Calculated properties

Compound  Space group  lab value  Functional  Result
CaMgSi  Pnma  -  PBE  volumetric mass density 2.23 g/cm³; energy above the convex hull of competing phases -82 meV/atom; cohesive energy (E_coh) 3.10 eV atom⁻¹; density of states at the Fermi level 0.04 per eV per atom
KLiSi2O5  P21  -  PBEsol  volumetric mass density 2.51 g/cm³
Li9U2S8  R-3m  -  r2SCAN  volumetric mass density 3.67 g/cm³; energy above the convex hull of competing phases 53 meV/atom; cohesive energy (E_coh) 4.14 eV atom⁻¹; density of states at the Fermi level 0.30 per eV per atom
LiBaAs  P-6m2  -  r2SCAN+rVV10  volumetric mass density 4.53 g/cm³; energy above the convex hull of competing phases 44 meV/atom; cohesive energy (E_coh) 3.45 eV atom⁻¹
Lu3Ta2N6  I4/mmm  -  r2SCAN  volumetric mass density 11.06 g/cm³; cohesive energy (E_coh) 6.74 eV atom⁻¹; density of states at the Fermi level 0.10 per eV per atom
CsNb2O4  Pmc21  -  r2SCAN  volumetric mass density 5.60 g/cm³; energy above the convex hull of competing phases 22 meV/atom; cohesive energy (E_coh) 6.12 eV atom⁻¹; density of states at the Fermi level 0.36 per eV per atom
CaBi3  Fm-3m  -  r2SCAN  volumetric mass density 8.76 g/cm³; energy above the convex hull of competing phases 243 meV/atom; cohesive energy (E_coh) 2.46 eV atom⁻¹; density of states at the Fermi level 0.54 per eV per atom
TlMgCl3  Pm-3m  -  r2SCAN  volumetric mass density 4.52 g/cm³; energy above the convex hull of competing phases 15 meV/atom; cohesive energy (E_coh) 3.32 eV atom⁻¹
Hf5Pd14  P4/m  -  r2SCAN  volumetric mass density 12.74 g/cm³; energy above the convex hull of competing phases 90 meV/atom; cohesive energy (E_coh) 5.48 eV atom⁻¹; density of states at the Fermi level 0.15 per eV per atom
CsFeSiO4  Pna21  -  r2SCAN+U  volumetric mass density 3.83 g/cm³; energy above the convex hull of competing phases -30 meV/atom
RuAl2  P6422  RuAl2 (Fddd): density 6.206 g/cm³ (X-ray)  PBE  volumetric mass density 6.10 g/cm³; energy above the convex hull of competing phases 17 meV/atom; cohesive energy (E_coh) 5.22 eV atom⁻¹
cubic BaNbO3  -  -  r2SCAN  volumetric mass density 6.70 g/cm³; energy above the convex hull of competing phases -34 meV/atom; cohesive energy (E_coh) 6.51 eV atom⁻¹
MnCr2SeS3  Cm  -  r2SCAN  volumetric mass density 4.25 g/cm³; energy above the convex hull of competing phases 50 meV/atom; cohesive energy (E_coh) 4.09 eV atom⁻¹
SbAsO3  P21/c  -  r2SCAN+D4  volumetric mass density 4.74 g/cm³; energy above the convex hull of competing phases 40 meV/atom
Ca3Zn5Ge  C2/m  -  r2SCAN  volumetric mass density 4.66 g/cm³; cohesive energy (E_coh) 2.33 eV atom⁻¹; density of states at the Fermi level 0.483 per eV per atom
Fe2Ni2SiP  P21/m  -  r2SCAN  volumetric mass density 7.04 g/cm³; energy above the convex hull of competing phases 148 meV/atom; cohesive energy (E_coh) 4.73 eV atom⁻¹; density of states at the Fermi level 0.54 per eV per atom
BiCmCl6  P-3  -  r2SCAN+rVV10  volumetric mass density 5.61 g/cm³; energy above the convex hull of competing phases 4 meV/atom; cohesive energy (E_coh) 3.74 eV atom⁻¹
Co2Te3S15  R3  -  PBE  volumetric mass density 2.87 g/cm³; energy above the convex hull of competing phases 55 meV/atom; cohesive energy (E_coh) 3.22 eV atom⁻¹
VCr2Os2  I4/mmm  -  PBE  volumetric mass density 13.61 g/cm³; energy above the convex hull of competing phases 89 meV/atom; cohesive energy (E_coh) 6.12 eV atom⁻¹; density of states at the Fermi level 1.07 per eV per atom
KCuH2  I4/mcm  -  PBE  volumetric mass density 2.62 g/cm³; energy above the convex hull of competing phases 70 meV/atom; cohesive energy (E_coh) 2.26 eV atom⁻¹
KCaInSb2  I-4m2  -  r2SCAN+rVV10  volumetric mass density 4.22 g/cm³; cohesive energy (E_coh) 2.95 eV atom⁻¹
Sc2CrFeSi2  P21/m  -  r2SCAN  volumetric mass density 4.33 g/cm³; energy above the convex hull of competing phases 10 meV/atom; cohesive energy (E_coh) 4.84 eV atom⁻¹; density of states at the Fermi level 0.40 per eV per atom
PrRu3B2  P6/mmm  -  r2SCAN  volumetric mass density 9.55 g/cm³; energy above the convex hull of competing phases 49 meV/atom; density of states at the Fermi level 0.63 per eV per atom
B2 HfIr  Pm-3m  -  r2SCAN  volumetric mass density 17.64 g/cm³; energy above the convex hull of competing phases 124 meV/atom; cohesive energy (E_coh) 7.67 eV atom⁻¹; density of states at the Fermi level 0.84 per eV per atom
HAsOI2  P-1  -  r2SCAN+D4  volumetric mass density 4.17 g/cm³; energy above the convex hull of competing phases 61 meV/atom
Mn2GeO4  I-42d  Mn2GeO4 (high-pressure form, orthorhombic, Pbam): density 5.69 g/cm³ (X-ray density, X-ray diffraction)  r2SCAN+U  volumetric mass density 4.44 g/cm³
Gd7P3Se6  P-31m  -  PBE  volumetric mass density 6.25 g/cm³; energy above the convex hull of competing phases 11 meV/atom; cohesive energy (E_coh) 5.03 eV atom⁻¹
LaIr4B4  P42/n  -  r2SCAN  volumetric mass density 13.39 g/cm³; cohesive energy (E_coh) 6.99 eV atom⁻¹; density of states at the Fermi level 0.248 per eV per atom
Ag7Ge2Cl11  C2/m  -  r2SCAN  volumetric mass density 4.56 g/cm³; energy above the convex hull of competing phases 61 meV/atom; cohesive energy (E_coh) 2.79 eV atom⁻¹
MgIn2S4  Imma  MgIn2S4 (spinel, Fd-3m): density 4.132 g/cm³ (X-ray density)  PBE  volumetric mass density 3.97 g/cm³; energy above the convex hull of competing phases 7 meV/atom; cohesive energy (E_coh) 3.45 eV atom⁻¹
VTeSe  P21/m  -  r2SCAN  volumetric mass density 5.96 g/cm³; energy above the convex hull of competing phases 65 meV/atom; cohesive energy (E_coh) 3.84 eV atom⁻¹; density of states at the Fermi level 0.43 per eV per atom
Ni4CuZnSi2  P4/mmm  -  r2SCAN  volumetric mass density 7.98 g/cm³; cohesive energy (E_coh) 4.51 eV atom⁻¹; density of states at the Fermi level 0.443 per eV per atom